mTASK gives the (11-20) surface of NaRhS2 in P-3m1 (7.2 Å film) an electron affinity of 3.48 eV.

DFT-PBEsol gives the (100) surface of Cd4HgSeTe4 in Imm2 (9.1 Å film) an electron affinity of 4.07 eV.

DFT-r2SCAN gives the (001) surface of MgS2 in No. 205 (6.1-Å-thick slab) an electron affinity of 3.12 eV.

TASK gives the (11-20) surface of CdInSbSe in No. 160 (6.7-Å-thick slab) an electron affinity of 3.40 eV.

HSE06+D3 predicts that a sheet of TaMoReS6 in Cm (1 layer) has an electron affinity of 4.30 eV.

DFT-PBEsol predicts that the (11-20) surface of UBi2O6 in No. 164 (3.9-Å-thick slab) has an electron affinity of 4.01 eV.

DFT-r2SCAN predicts that the (100) surface of Ag2AlBSe4 in No. 82 (14.4-Å-thick slab) has an electron affinity of 4.74 eV.

DFT-PBEsol gives the (100) surface of B5N4P in I-4 (9.0 Å film) an electron affinity of 3.84 eV.

DFT-PBEsol predicts that the (010) surface of Sc2Te3 (scandium sesquitelluride) in No. 71 (14.4-Å-thick slab) has an electron affinity of 4.66 eV.

rev-vdW-DF2 gives the (010) surface of ordered PbS0.2Te0.8 in No. 12 (6.7-Å-thick slab) an electron affinity of 4.34 eV.

DFT-r2SCAN predicts that the (010) surface of Ga3Al2P4Sb in No. 8 (7.9-Å-thick slab) (remark: doubtful: the cell isn't fully relaxed) has an electron affinity of 4.11 eV.

DFT-HSE06 predicts that the (11-20) surface of LuTlS2 in No. 166 (3.9-Å-thick slab) has an electron affinity of 2.84 eV.

DFT-PBEsol gives the (100) surface of In5GaSb6 in No. 5 (13.7-Å-thick slab) an electron affinity of 4.07 eV.

LAK gives the (001) surface of K2MgH4 in No. 139 (13.4-Å-thick slab) an electron affinity of 0.47 eV.

DFT-PBEsol gives the (001) surface of La2WN4 in No. 70 (13.1-Å-thick slab) an electron affinity of 3.82 eV.

DFT-r2SCAN predicts that the (100) surface of PbSnS2 in No. 59 (4.1-Å-thick slab) has an electron affinity of 3.22 eV.

DFT-HSE06 predicts that the (110) surface of ordered BaSe0.5Te0.5 in No. 123 (13.5-Å-thick slab) has an electron affinity of 2.29 eV.

vdW-DF3-opt1 predicts that a two-dimensional (2D) nanosheet of β-tellurium(I) iodide (1 monolayer) has an electron affinity of 4.91 eV.

HISS predicts that the (100) surface of K2SnBr4 in No. 12 (12.4-Å-thick slab) has an electron affinity of 3.25 eV.

r²SCAN+D3(BJ) predicts that a two-dimensional (2D) nanosheet of Nb2W2O11 in No. 166 (2-layer stack) has an electron affinity of 6.52 eV.

DFT-PBEsol predicts that the (010) surface of GaAlPSb in No. 8 (10.2-Å-thick slab) has an electron affinity of 4.05 eV.

HSE12s+SOC gives the (11-20) surface of SrCa2Te3 in P-3m1 (13.6 Å film) an electron affinity of 2.48 eV.

DFT-r2SCAN gives the (100) surface of Cs2AuH5 in No. 107 (6.2-Å-thick slab) an electron affinity of 1.00 eV.

DFT-PBEsol predicts that the (100) surface of LiAs (lithium monoarsenide) in No. 14 (10.2-Å-thick slab) has an electron affinity of 3.03 eV.